Formula; Symmetry; Theory; Result
barium indium silicide (BaIn2Si2); Cmcm, No. 63; r2SCAN; "interband ε2 (3 eV) 22; interband ε2 (5 eV) 6.0"
Ni2PdSe4; P-1; r2SCAN; "interband ε2 (3 eV) 7.5; interband ε2 (5 eV) 4.7"
scandium iridium silicide (ScIr6Si4); P-6m2, No. 187; r2SCAN; "interband ε2 (0.5 eV) 42; interband ε2 (0.75 eV) 34; interband ε2 (1 eV) 25; interband ε2 (1.25 eV) 18; interband ε2 (1.5 eV) 20; interband ε2 (2 eV) 23"
yttrium zirconium telluride (Y2ZrTe4); C2/m, No. 12; r2SCAN+rVV10; "interband ε2 (3 eV) 8.3; interband ε2 (5 eV) 7.9"
La2Ir3Ga; R-3m; r2SCAN; "interband ε2 (0.5 eV) 50; interband ε2 (0.75 eV) 42; interband ε2 (1 eV) 38; interband ε2 (1.25 eV) 32; interband ε2 (1.5 eV) 31; interband ε2 (2 eV) 21"
intermetallic Mg2NiPd; P4/mmm, No. 123; r2SCAN; "interband ε2 (0.5 eV) 48; interband ε2 (0.75 eV) 34; interband ε2 (1 eV) 24; interband ε2 (1.25 eV) 22; interband ε2 (1.5 eV) 17; interband ε2 (2 eV) 15"
intermetallic NbFe4In; F-43m, No. 216; r2SCAN; "interband ε2 (3 eV) 17; interband ε2 (5 eV) 8.6"
intermetallic Pd5Au5Zn2; C2/m, No. 12; r2SCAN; "interband ε2 (0.5 eV) 80; interband ε2 (0.75 eV) 30; interband ε2 (1 eV) 23; interband ε2 (1.25 eV) 22; interband ε2 (1.5 eV) 20; interband ε2 (2 eV) 14"
Ba2In2Sn2As; C2/m; r2SCAN; "interband ε2 (3 eV) 13; interband ε2 (5 eV) 5.4"
ZrMn2BC; Cmcm, No. 63; r2SCAN; "interband ε2 (0.5 eV) 71; interband ε2 (0.75 eV) 54; interband ε2 (1 eV) 36; interband ε2 (1.25 eV) 33; interband ε2 (1.5 eV) 29; interband ε2 (2 eV) 25"
intermetallic Li3Pd4Ga2; P-3m1, No. 164; r2SCAN; "interband ε2 (3 eV) 7.1; interband ε2 (5 eV) 3.7"
intermetallic BaSrCa2Pd; P4/mmm, No. 123; r2SCAN; "interband ε2 (0.5 eV) 40; interband ε2 (0.75 eV) 29; interband ε2 (1 eV) 23; interband ε2 (1.25 eV) 20; interband ε2 (1.5 eV) 13; interband ε2 (2 eV) 7.7"
intermetallic Ta7Nb5; Cmmm, No. 65; r2SCAN; "interband ε2 (0.5 eV) 37; interband ε2 (0.75 eV) 12; interband ε2 (1 eV) 8.7; interband ε2 (1.25 eV) 9.5; interband ε2 (1.5 eV) 9.4; interband ε2 (2 eV) 9.3"
intermetallic CaZn2Al5; Immm, No. 71; r2SCAN; "interband ε2 (0.5 eV) 71; interband ε2 (0.75 eV) 81; interband ε2 (1 eV) 51; interband ε2 (1.25 eV) 49; interband ε2 (1.5 eV) 40; interband ε2 (2 eV) 45"
Zr6SnTe; Pm-3; r2SCAN; "interband ε2 (0.5 eV) 87; interband ε2 (0.75 eV) 50; interband ε2 (1 eV) 34; interband ε2 (1.25 eV) 30; interband ε2 (1.5 eV) 20; interband ε2 (2 eV) 21"
L12 Pt3Zn; Pm-3m, No. 221; r2SCAN; "interband ε2 (0.5 eV) 40; interband ε2 (0.75 eV) 32; interband ε2 (1 eV) 36; interband ε2 (1.25 eV) 38; interband ε2 (1.5 eV) 29; interband ε2 (2 eV) 27"
intermetallic Zr2TcTl; P4/mmm, No. 123; r2SCAN; "interband ε2 (3 eV) 22; interband ε2 (5 eV) 12"
intermetallic Li3AgHg; C2/c, No. 15; r2SCAN; "interband ε2 (3 eV) 4.4; interband ε2 (5 eV) 1.9"
Sc3P2Se; P-3m1, No. 164; r2SCAN; "interband ε2 (0.5 eV) 1.8; interband ε2 (0.75 eV) 24; interband ε2 (1 eV) 9.9; interband ε2 (1.25 eV) 4.4; interband ε2 (1.5 eV) 4.1; interband ε2 (2 eV) 7.0"
intermetallic WPt8; I4/mmm, No. 139; r2SCAN; "interband ε2 (3 eV) 17; interband ε2 (5 eV) 6.6"
Y2Ga2Te; R-3m; r2SCAN; "interband ε2 (3 eV) 11; interband ε2 (5 eV) 11"
scandium bismuth arsenide (Sc4BiAs2); Cmcm, No. 63; r2SCAN; "interband ε2 (0.5 eV) 27; interband ε2 (0.75 eV) 16; interband ε2 (1 eV) 12; interband ε2 (1.25 eV) 8.3; interband ε2 (1.5 eV) 7.7; interband ε2 (2 eV) 12"
CaCu3In2; Cmcm; r2SCAN; "interband ε2 (0.5 eV) 99; interband ε2 (0.75 eV) 67; interband ε2 (1 eV) 41; interband ε2 (1.25 eV) 27; interband ε2 (1.5 eV) 18; interband ε2 (2 eV) 20"
intermetallic NbIr5; Cmmm, No. 65; r2SCAN; "interband ε2 (3 eV) 29; interband ε2 (5 eV) 10"